| Formula | Symmetry | System | Functional | Remark | Result |
|---|---|---|---|---|---|
| Ta3W2Mo3 (010) | No. 71 | 11.2 Å film | HSE06 | - | work function 4.82 eV |
| Ti3Ir2NiSi3 | No. 189 | - | MVS | - | density of states within about 0.4 eV of the Fermi level 0.663 states/eV per atom |
| CuV2O6 | P-1 | (110) surface, 12.8 Å film | HSE06 | - | electron affinity 6.06 eV |
| YPd2Sb | No. 194 | neutral B at an interstitial site, 32-atom cell, from the pure elements | HSE06 | doubtful: it includes the strain energy of another functional's geometry | defect formation energy 1.49 eV |
| NiV2Se4 (010) | No. 12 | 5.0 Å film | r²SCAN+rVV10 | - | density of states within about 0.2 eV of the Fermi level 0.569 states/eV per atom |
| WMo2S5Te | No. 156 | - | HSE06 | - | calculated widest gap near the Fermi level 0.314 eV; calculated gap between filled and empty levels 0.314 eV |
| ruthenium diselenide | No. 12 | free-standing 2D crystal, 1 layer | SG4 | - | ionization energy 4.69 eV |
| GeSi3C3Sn (010) | No. 38 | 13.8 Å film | PBEsol | - | surface energy 1.41 J/m2 |
| PtPd8As2 (110) | No. 12 | 3.8 Å film | r2SCAN | - | surface energy 1.32 J/m2 |
| YScN2 (010) | No. 12 | 5.0 Å film | r2SCAN | - | mean distance to the nearest neighbour 2.224 Å; distance between the film's outermost nuclei 3.333 Å; shortest distance between two atoms 2.156 Å |
| ordered In0.5Al0.5Sb | No. 115 | neutral missing In atom, 32-atom cell, from the pure elements | MACE-MPA-0 (machine-learned potential) | - | defect formation energy 1.35 eV |
| BaSr3In2Ga2O10 | P1 | - | MACE-MPA-0 (machine-learned potential) | - | transverse speed of sound in a polycrystal 2.880 km/s; elastic Debye temperature 383.6 K |
| Pb2RuBiO6 | No. 14 | - | SevenNet-l3i5 (machine-learned potential) | not the ground state; without LO-TO splitting | top optical phonon 584 cm-1 |
| Li2SiTeSe2 | No. 36 | - | WC | - | volume 25.0 Å³/atom |
| YErNi6Si4 | No. 191 | - | WC | not the ground state | net moment 0.23 μB/atom |
| Cs4MgAsP | No. 160 | - | evGW0@r²SCAN | - | calculated band gap 1.49 eV |
| WTi3C4 | No. 139 | vanadium replacing W, 1 in 4 | HSE06 | doubtful: it includes the strain energy of another functional's geometry | substitution energy -0.65 eV |
| BaSnNb2O8 | C2/m | - | HSE06 | - | energy of formation -2.55 eV/atom |
| Na2LiCoH6 (11-20) | No. 164 | 7.5 Å film | HSE06 | - | surface energy 0.42 J/m2 |
| LiScPdSn | No. 216 | Ga replacing Sn, 1 in 8 | PBEsol | - | substitution energy 0.56 eV |
| Ruddlesden-Popper Ba2ZrO4 | I4/mmm | Ce substituting for Zr, 1 in 5 | DD-RSH-CAM | - | calculated widest gap near the Fermi level 6.025 eV; calculated gap between filled and empty levels 6.025 eV |
| ordered Ta1.6Nb0.4C | No. 2 | - | r2SCAN | - | lattice constant a 3.113 Å; lattice constant b 7.326 Å; lattice constant c 9.613 Å |
| SnSiO3 | No. 148 | neutral O self-interstitial, 30-atom cell, from the pure elements | MACE-MPA-0 (machine-learned potential) | - | defect formation energy -0.89 eV |
| ordered HgSe0.75S0.25 | No. 8 | - | LDA | - | volume 27.3 Å³/atom |
| Cd2SnGeP4 (100) | No. 82 | 8.7 Å film | HSE06 | - | electron affinity 3.94 eV |
| Hf2ZrTaS8 | No. 12 | - | r²SCAN+D3(BJ)-ATM | - | calculated band gap 0.00 eV |
| Cu4InSb | F-43m | Ge substituting for Sb, 1 in 4 | HSE06 | doubtful: it includes the strain energy of another functional's geometry | substitution energy -0.01 eV |
| SrScPt2Zn | I-4m2 | (100) surface, 4.2 Å film | r²SCAN+SOC | doubtful: it includes the strain energy of another functional's geometry | surface energy 1.13 J/m2 |
| PtTe2 | C2/m | sheet, 3 layers | r²SCAN+D3(BJ) | - | cleavage energy 0.47 J/m2 |
| Ni2GaSi | P4/mmm | Zn substituting for Ni, 1 in 16 | LDA | doubtful: it includes the strain energy of another functional's geometry | substitution energy 2.21 eV |
| Sc2Zn3In3 | No. 47 | Nb replacing Sc, 12.5% Nb | HSEsol | - | density of states within about 0.4 eV of the Fermi level 0.326 states/eV per atom |
| Nb5Al3 | - | (101)-oriented film, about 11 Å thick, with Ta for the outermost Nb | PBEsol | - | mean distance to the nearest neighbour 2.668 Å; height between the outermost atoms 9.528 Å; distance from a replaced site to the nearest atom of the rest of the film 2.670 Å |